| Compound | Space group | Case | Theory | Remark | Result |
|---|---|---|---|---|---|
| m-zirconia | - | H(i)–N(O) pair, charge 0, at a 3-fold site of O, C1 symmetry, local vibrational mode: the 2nd highest of 2, a bend or wag of H across its bond to N | HSE06 at r²SCAN's lattice | - | harmonic frequency ω 903 cm^-1 |
| SiCl2I2* dissociation to SiClI2* and Cl* on Mo/Si-terminated t-MoSi2(110) | - | - | optB88-vdW//rev-vdW-DF2 | not checked against measurements | reaction energy at infinite separation of the adsorbed species -0.71 eV |
| gas-phase dissociative ionization e⁻ + SiMe2Br → SiMe2 + Br⁺ + 2 e⁻ | - | - | ωB97M-V//ωB97X-D3(BJ) | not checked against measurements | minimum energy thermochemically required for the reaction at 0 K 14.64 eV |
| free pair of neutral indium atoms | - | lowest potential curve found, separated-atom asymptote set to zero | scalar-relativistic ωB97M-V | not checked against measurements | interaction energy ΔE_int at 0.8 Å 673.9 eV; interaction energy ΔE_int at 0.9 Å 425.5 eV; interaction energy ΔE_int at 1 Å 277.1 eV; interaction energy ΔE_int at 1.1 Å 182.6 eV; interaction energy ΔE_int at 1.2 Å 118.0 eV; interaction energy ΔE_int at 1.3 Å 76.08 eV |
| acid ionization of [Cr(NH3)(H2O)5]³⁺ in water to H⁺ and the conjugate base [Cr(NH3)(OH)(H2O)4]²⁺ | - | - | ωB97M-V/C-PCM//B3LYP-D4 with no outer waters and a literature proton hydration energy | the same calculation in ωB97M-V/SMD missed its lab check | pKa (25 °C) -10.5 |
| boron nitride | F-43m, No. 216 | H(i)–O(N) pair, charge-state-specific ground-state geometry | r²SCAN | not checked against measurements | minimum principal component of the elastic dipole tensor for q = 0 (positive = expansive) 8.0 eV; intermediate eigenvalue of the elastic dipole tensor in charge state 0 (positive for lattice expansion) 8.0 eV; highest principal component of the elastic dipole tensor, P_max (charge state 0, positive for expansion of the host) 18.5 eV |
| low-density a-InGaZnO4 (ρ = 5.24 g/cm³) | - | O atom (bonded to 2 In and 2 Zn at 1.95 to 2.18 Å), defect-free, melt-quenched sample 6 | HSE06 on r²SCAN geometries | such values missed their lab check; a learned potential made the glass | ¹⁷O quadrupole coupling constant (C_Q) 3.00 MHz |
| initially bare Mo(110), then modified (added H: 3.6 per nm²) | - | recoil ejection of Mo from the surface, kick along the outward normal to the Mo atom, which has 10 Mo-Mo and 1 Mo-H bonds to the surface and lies 1.07 Å below the highest atom, 0.84 nm² cell at 0 K, one trajectory after a recoil of 8.206 eV | r²SCAN molecular dynamics | - | atomic-sphere-projected spin magnetic moment of the molybdenum at 13.99 fs into the trajectory 0.00 Bohr magnetons; atomic-sphere-projected spin magnetic moment of the molybdenum at 27.19 fs into the trajectory 2.17 Bohr magnetons; atomic-sphere-projected spin magnetic moment of the molybdenum at 42.59 fs into the trajectory 3.11 Bohr magnetons; atomic-sphere-projected spin magnetic moment of the molybdenum at 60.19 fs into the trajectory 3.80 Bohr magnetons; atomic-sphere-projected spin magnetic moment of the molybdenum at 79.99 fs into the trajectory 4.13 Bohr magnetons; atomic-sphere-projected spin magnetic moment of the molybdenum at 104.19 fs into the trajectory 4.32 Bohr magnetons |
| alpha-quartz silica | P3221, No. 154 | O(i)–O(i) pair, charge -1, spin 1/2, about C1 symmetry, nucleus: O with 1 O at 1.31 Å and 1 Si at 2.03 Å, part of the defect and with the most spin | r²SCAN on HSE06 geometries | the sign means little, as η is near 1 | quadrupolar coupling constant χ of oxygen-17 13.6 MHz |
| single Ir adatom on 2 ML pseudomorphic Cu/Ir(111) | - | - | transition-state theory on RPBE | not checked against measurements; the adatom is metastable, as it's lower once it enters or rearranges the surface; it's partly embedded in the top layer; the added element's arrangement is assumed; the prefactor is assumed, and may be tenfold off | adatom hop rate per path along the easy diffusion direction at 25 °C 2.6e+10 s⁻¹; adatom hop rate per path along the easy diffusion direction at 100 °C 9.7e+10 s⁻¹; adatom hop rate per path along the easy diffusion direction at 250 °C 4.8e+11 s⁻¹ |
| AlMe3 adsorbed on GaAs(100)-(2×2), ending in As-S pairs | - | molecularly adsorbed at 0.78 per nm² | r²SCAN+rVV10 | not checked against measurements; at best metastable, as a reacted form is lower in r2SCAN+rVV10 | adsorption energy referenced to ½ (AlMe3)2 -0.40 eV |
| gaseous N,N'-di-tert-butylacetamidine (HtBu-amd) | - | N atom (bonded to H and 2 C), isolated molecule | RPBE ΔSCF on r²SCAN+rVV10 geometries | - | nitrogen 1s ionisation energy referred to the vacuum level and calibrated against one measured line 404.44 eV; XPS chemical shift of N 1s vs. N bonded to 3 H in NH3(g) -1.08 eV |